{"compound": "antifluorite Rb2O", "method": "r²SCAN", "density [g cm⁻³]": 4.04, "cohesive energy [eV atom⁻¹]": 2.50, "measured": "density 4 g/cm³ (cubic, 298 K), cohesive energy 2.58 eV per atom (heats of formation)"}